Computed values

| Crystal | Space group | experimental value | Functional | Result |
|---|---|---|---|---|
| wadeite-type Rb2TiSi3O9 | - | - | DFT (r2SCAN) | mean phonon frequency ⟨ω⟩ for Rb atoms 83 cm-1; mean phonon frequency ⟨ω⟩ for Ti atoms 323 cm-1; mean phonon frequency ⟨ω⟩ for Si atoms 591 cm-1; mean phonon frequency ⟨ω⟩ for O atoms 494 cm-1 |
| cubic CaMgIn2 | #225 | - | DFT (r2SCAN) | phonon band centre 121 cm-1; equivalent Debye temperature for the first phonon frequency moment 232 K; largest phonon DOS gap 54 cm-1; ZPE 22.5 meV atom⁻¹; specific heat at constant volume at 298 K 0.328 J g⁻¹ K⁻¹ |
| monoclinic CsCrP2S7 | #5 | - | DFT (r2SCAN) | mean phonon frequency ⟨ω⟩ for Cs atoms 45 cm-1; mean phonon frequency ⟨ω⟩ for Cr atoms 226 cm-1; mean phonon frequency ⟨ω⟩ for P atoms 402 cm-1; mean phonon frequency ⟨ω⟩ for S atoms 246 cm-1 |
| half-Heusler YNiBi | - | - | DFT (r2SCAN) | mean phonon frequency ⟨ω⟩ for Y atoms 152 cm-1; mean phonon frequency ⟨ω⟩ for Ni atoms 150 cm-1; mean phonon frequency ⟨ω⟩ for Bi atoms 98 cm-1 |
| rhombohedral Sr2CuO2Br | #166 | - | DFT (r2SCAN) | mean phonon frequency ⟨ω⟩ for Sr atoms 130 cm-1; mean phonon frequency ⟨ω⟩ for Cu atoms 171 cm-1; mean phonon frequency ⟨ω⟩ for O atoms 395 cm-1; mean phonon frequency ⟨ω⟩ for Br atoms 95 cm-1 |
| rhombohedral YInSe2 | #166 | - | r2SCAN+rVV10 | mean phonon frequency ⟨ω⟩ for Y atoms 141 cm-1; mean phonon frequency ⟨ω⟩ for In atoms 51 cm-1; mean phonon frequency ⟨ω⟩ for Se atoms 124 cm-1 |
| cubic Y3Au3Sb4 | #220 | - | DFT (r2SCAN) | mean phonon frequency ⟨ω⟩ for Y atoms 120 cm-1; mean phonon frequency ⟨ω⟩ for Au atoms 87 cm-1; mean phonon frequency ⟨ω⟩ for Sb atoms 120 cm-1 |
| cubic AlCr4S8 | #216 | - | DFT (r2SCAN) | mean phonon frequency ⟨ω⟩ for Al atoms 314 cm-1; mean phonon frequency ⟨ω⟩ for Cr atoms 201 cm-1; mean phonon frequency ⟨ω⟩ for S atoms 256 cm-1 |
| NaBO2 | R-3c | - | DFT (r2SCAN) | mean phonon frequency ⟨ω⟩ for Na atoms 179 cm-1; mean phonon frequency ⟨ω⟩ for B atoms 911 cm-1; mean phonon frequency ⟨ω⟩ for O atoms 509 cm-1 |
| ilmenite NaBiO3 | R-3 | - | DFT (r2SCAN) | mean phonon frequency ⟨ω⟩ for Na atoms 184 cm-1; mean phonon frequency ⟨ω⟩ for Bi atoms 150 cm-1; mean phonon frequency ⟨ω⟩ for O atoms 402 cm-1 |
| monoclinic Ni(BF4)F | #15 | - | r2SCAN+U | mean phonon frequency ⟨ω⟩ for Ni atoms 223 cm-1; mean phonon frequency ⟨ω⟩ for B atoms 901 cm-1; mean phonon frequency ⟨ω⟩ for F atoms 354 cm-1 |
| SC16 gallium arsenide | #205 | GaAs (F-43m): Debye temperature 345 K | DFT (r2SCAN) | phonon band centre 170 cm-1; equivalent Debye temperature for the first phonon frequency moment 326 K; largest phonon DOS gap 0 cm-1; ZPE 31.6 meV atom⁻¹; specific heat at constant volume at 298 K 0.323 J g⁻¹ K⁻¹ |
| orthorhombic K2VAs2 | #72 | - | r2SCAN+rVV10 | phonon band centre 146 cm-1; equivalent Debye temperature for the first phonon frequency moment 281 K; largest phonon DOS gap 12 cm-1; ZPE 27.2 meV atom⁻¹; specific heat at constant volume at 298 K 0.424 J g⁻¹ K⁻¹ |
| orthorhombic ordered Mg0.75Zn0.25O | #47 | - | DFT (r2SCAN) | mean phonon frequency ⟨ω⟩ for Mg atoms 344 cm-1; mean phonon frequency ⟨ω⟩ for Zn atoms 184 cm-1; mean phonon frequency ⟨ω⟩ for O atoms 431 cm-1 |
| monoclinic Mg(HSO4)2 (magnesium hydrogen sulfate) | #14 | - | DFT (r2SCAN) | mean phonon frequency ⟨ω⟩ for Mg atoms 308 cm-1; mean phonon frequency ⟨ω⟩ for H atoms 1631 cm-1; mean phonon frequency ⟨ω⟩ for S atoms 693 cm-1; mean phonon frequency ⟨ω⟩ for O atoms 519 cm-1 |
| rhombohedral TlSmTe2 | #166 | - | r2SCAN+rVV10 | mean phonon frequency ⟨ω⟩ for Tl atoms 43 cm-1; mean phonon frequency ⟨ω⟩ for Sm atoms 96 cm-1; mean phonon frequency ⟨ω⟩ for Te atoms 93 cm-1 |
| tetragonal Bi2O2Te (bismuth oxytelluride) | #139 | - | DFT (r2SCAN) | mean phonon frequency ⟨ω⟩ for Bi atoms 82 cm-1; mean phonon frequency ⟨ω⟩ for O atoms 330 cm-1; mean phonon frequency ⟨ω⟩ for Te atoms 77 cm-1 |
| Sr3BiO6 | R-3 | - | DFT (r2SCAN) | mean phonon frequency ⟨ω⟩ for Sr atoms 134 cm-1; mean phonon frequency ⟨ω⟩ for Bi atoms 118 cm-1; mean phonon frequency ⟨ω⟩ for O atoms 332 cm-1 |
| monoclinic Ag3F8 | #14 | - | DFT (r2SCAN) | mean phonon frequency ⟨ω⟩ for Ag atoms 176 cm-1; mean phonon frequency ⟨ω⟩ for F atoms 289 cm-1 |
| trigonal Rb2ZrAs2S6 | #147 | - | r2SCAN+rVV10 | mean phonon frequency ⟨ω⟩ for Rb atoms 73 cm-1; mean phonon frequency ⟨ω⟩ for Zr atoms 152 cm-1; mean phonon frequency ⟨ω⟩ for As atoms 170 cm-1; mean phonon frequency ⟨ω⟩ for S atoms 219 cm-1 |
| η-MgZn2 | #194 | - | DFT (r2SCAN) | mean phonon frequency ⟨ω⟩ for Mg atoms 195 cm-1; mean phonon frequency ⟨ω⟩ for Zn atoms 137 cm-1 |
| tetragonal EuZnAsF | #129 | - | DFT (r2SCAN) | mean phonon frequency ⟨ω⟩ for Eu atoms 93 cm-1; mean phonon frequency ⟨ω⟩ for Zn atoms 131 cm-1; mean phonon frequency ⟨ω⟩ for As atoms 150 cm-1; mean phonon frequency ⟨ω⟩ for F atoms 246 cm-1 |
| RaN2 | C2/c | - | DFT (r2SCAN) | mean phonon frequency ⟨ω⟩ for Ra atoms 75 cm-1; mean phonon frequency ⟨ω⟩ for N atoms 461 cm-1 |
| orthorhombic LaHf2F11 | #72 | - | DFT (r2SCAN) | mean phonon frequency ⟨ω⟩ for La atoms 151 cm-1; mean phonon frequency ⟨ω⟩ for Hf atoms 181 cm-1; mean phonon frequency ⟨ω⟩ for F atoms 290 cm-1 |